Simulation summary

Compound, Symmetry, Functional, Remark, CBM effective mass [mₑ]
orthorhombic Cs₂Pb₂I₄ClBr, Amm2, r2SCAN meta-GGA, -, 0.21
orthorhombic magnesium lead titanium oxide MgPbTi₂O₆, Pmm2, GGA-PBEsol, doubtful, 0.91
monoclinic Cs₂PuBrCl₅, Cm, r2SCAN meta-GGA, doubtful, 3.24
monoclinic Sr₆SeSTe₄, C2/m, rMS-RPBEl, doubtful, 0.38
tetragonal NaLi₂SeCl, I4mm, DFT-LDA, -, 0.38
monoclinic lanthanum yttrium oxide La₃YO₈, Cm, AM05, -, 0.74
Zn2Hg2SeS3, P1, r2SCAN+rVV10, -, 0.15
CsRbTe, F-43m, WC, -, 0.31
monoclinic GaAlB₂N₄, Cm, GGA-PBEsol, -, 0.44
tetragonal lithium thioindate (LiInS₂), I4₁/amd, GGA-PBEsol, -, 0.48
trigonal Ca₃Zn₃S₄Te₂, P3m1, r2SCAN meta-GGA, -, 0.24
monoclinic cesium rubidium lithium iodide CsRbLi₃I₅, Cm, DFT-LDA, -, 0.30
trigonal beryllium zinc sulfide BeZn₂S₃, P3m1, GLLB-SC, -, 0.24
monoclinic Sc₃BiSeTe₅, Cm, r2SCAN+rVV10, doubtful, 0.68
Ti3Pt3Ge2Sn, I-4m2, TASK, doubtful, 0.64
trigonal Mg₂Hg₂SSe₃, P3m1, GGA-PBEsol, -, 0.06
orthorhombic Sn₃SiO₈, Immm, GGA-PBEsol, -, 0.22
triclinic Zn₄Sn₃GeN₈, P1, GGA-PBEsol, -, 0.07
orthorhombic Ga₅NP₃As, Imm2, HSE06 hybrid DFT, -, 0.14
SnPtO4, Fdd2, GGA-PBEsol, -, 0.48
Cs2Rb2TeHI, Imm2, rev-vdW-DF2, -, 0.42
tetragonal In₃BSb₄, I-42m, HSE06 hybrid DFT, -, 0.04
Li2Ta2SeS3, P3m1, GGA-PBEsol, -, 0.46
triclinic tantalum vanadium oxide TaV₃O₁₀, P1, GGA-PBEsol, doubtful, 3.20
orthorhombic lead hafnium titanium oxide Pb₂HfTiO₆, Imm2, GGA-PBEsol, -, 0.38
trigonal Al₃As₃Si₃SeS₂, P31m, r2SCAN+D3(BJ), -, 0.51
tetragonal Mg₂SiTe₄, I-42m, DFT-LDA, -, 0.65
hexagonal Ba₂Mg₂As₂O, P6₃/mmc, TASK, -, 0.37
Cs2SrRuO6, Fm-3m, GGA-PBEsol, -, 0.75
InGa4P2As3, R3m, TASK, -, 0.11
monoclinic GaAl₂N₂Sb, P2₁, r2SCAN meta-GGA, -, 0.28
triclinic HgGaAlS₃Se, P1, r2SCAN meta-GGA, -, 0.21